Q: What does r2SCAN meta-GGA give for AlN in the flat-layer P6_3/mmc-type hexagonal structure (planarity imposed), 8.33% of cation sites occupied by In (clamped to the wurtzite phase's (0001) plane at 0% biaxial strain, one quasi-random Al44In4N48 cell) (remark: not checked against measurements)?
A: The ΔE relative to the wurtzite film is 476.6 meV per formula unit.

Q: What does DFT (PBEsol) give for AlN, layered hexagonal, buckling suppressed by constraint, cation-site dopants Zn (8.33%) and Si (8.33%) (clamped to the wurtzite phase's (0001) plane at -1% biaxial strain, one quasi-random Al40Zn4Si4N48 cell) (remark: not checked against measurements)?
A: The ΔE relative to the wurtzite film is 490.3 meV per formula unit.

Q: What does DFT-LDA give for GaN in the flat-layer P6_3/mmc-type hexagonal structure (planarity imposed), 16.7% of cation sites occupied by Gd (clamped to the wurtzite phase's (0001) plane at +1% biaxial strain, one quasi-random Ga40Gd8N48 cell) (remark: not checked against measurements)?
A: The ΔE relative to the wurtzite film is 410.1 meV per formula unit.

Task: estimate the DFT-LDA result for AlN, layered hexagonal structure, planar layers (constrained) (clamped to the wurtzite phase's (0001) plane at +1% biaxial strain) (remark: not checked against measurements).
Answer: ΔE relative to the wurtzite film 325.9 meV per formula unit

Q: What does r2SCAN meta-GGA give for AlN, layered hexagonal, buckling suppressed by constraint, cation-site dopants Ca (8.33%) and Si (8.33%) (clamped to the wurtzite phase's (0001) plane at 0% biaxial strain, one quasi-random Al40Ca4Si4N48 cell) (remark: not checked against measurements)?
A: The ΔE relative to the wurtzite film is 472.4 meV per formula unit.

Q: What does DFT (PBEsol) give for GaN in the flat-layer P6_3/mmc-type hexagonal structure (planarity imposed), 8.33% of cation sites occupied by Lu (clamped to the wurtzite phase's (0001) plane at +3% biaxial strain, one quasi-random Ga44Lu4N48 cell) (remark: not checked against measurements)?
A: The ΔE relative to the wurtzite film is 354.2 meV per formula unit.

Task: estimate the r²SCAN+rVV10 result for Al0.75Sc0.25N in the flat-layer P6_3/mmc-type hexagonal structure (planarity imposed), 8.33% of cation sites occupied by Y (clamped to the wurtzite phase's (0001) plane at +3% biaxial strain, one quasi-random Al32Sc12Y4N48 cell) (remark: not checked against measurements).
Answer: ΔE relative to the wurtzite film 111.1 meV per formula unit

Task: estimate the r2SCAN meta-GGA result for GaN in the flat-layer P6_3/mmc-type hexagonal structure (planarity imposed), 16.7% of cation sites occupied by B (clamped to the wurtzite phase's (0001) plane at 0% biaxial strain, one quasi-random Ga40B8N48 cell) (remark: not checked against measurements).
Answer: ΔE relative to the wurtzite film 395.9 meV per formula unit

Q: What does HSE06 on r²SCAN+rVV10 geometries give for AlN in the flat-layer P6_3/mmc-type hexagonal structure (planarity imposed), 8.33% of cation sites occupied by Lu (clamped to the wurtzite phase's (0001) plane at -2% biaxial strain, one quasi-random Al44Lu4N48 cell) (remark: not checked against measurements)?
A: The ΔE relative to the wurtzite film is 566.1 meV per formula unit.

Q: What does r²SCAN+rVV10 give for AlN in the flat-layer P6_3/mmc-type hexagonal structure (planarity imposed), 33.3% of cation sites occupied by Gd (clamped to the wurtzite phase's (0001) plane at -2% biaxial strain, one quasi-random Al32Gd16N48 cell) (remark: not checked against measurements)?
A: The ΔE relative to the wurtzite film is 473.5 meV per formula unit.

Q: What does HSE06 on r²SCAN+rVV10 geometries give for AlN in the flat-layer P6_3/mmc-type hexagonal structure (planarity imposed), 8.33% of cation sites occupied by La (clamped to the wurtzite phase's (0001) plane at +2% biaxial strain, one quasi-random Al44La4N48 cell) (remark: not checked against measurements)?
A: The ΔE relative to the wurtzite film is 318.0 meV per formula unit.

Q: What does r²SCAN+rVV10 give for layered hexagonal (held flat) GaN with Y on 8.33% of the cation sites (clamped to the wurtzite phase's (0001) plane at +3% biaxial strain, one quasi-random Ga44Y4N48 cell) (remark: not checked against measurements)?
A: The ΔE relative to the wurtzite film is 373.5 meV per formula unit.

Q: What does DFT (PBEsol) give for Al0.67Sc0.33N in the flat-layer P6_3/mmc-type hexagonal structure (planarity imposed), 8.33% of cation sites occupied by B (clamped to the wurtzite phase's (0001) plane at +1% biaxial strain, one quasi-random Al28Sc16B4N48 cell) (remark: not checked against measurements)?
A: The ΔE relative to the wurtzite film is 131.5 meV per formula unit.

Q: What does r²SCAN+rVV10 give for GaN, layered hexagonal structure, planar layers (constrained) (clamped to the wurtzite phase's (0001) plane at -3% biaxial strain) (remark: not checked against measurements)?
A: The ΔE relative to the wurtzite film is 720.8 meV per formula unit.

Q: What does r²SCAN+rVV10 give for GaN in the flat-layer P6_3/mmc-type hexagonal structure (planarity imposed), 16.7% of cation sites occupied by Lu (clamped to the wurtzite phase's (0001) plane at +2% biaxial strain, one quasi-random Ga40Lu8N48 cell) (remark: not checked against measurements)?
A: The ΔE relative to the wurtzite film is 359.1 meV per formula unit.

Q: What does DFT-LDA give for ZnO, layered hexagonal structure, planar layers (constrained) (clamped to the wurtzite phase's (0001) plane at +1% biaxial strain) (remark: not checked against measurements)?
A: The ΔE relative to the wurtzite film is 214.3 meV per formula unit.